| crystal | space group | functional | calculated minimum direct band gap [eV] |
|---|---|---|---|
| CuZr2O5 | P212121 | r2SCAN | 1.60 |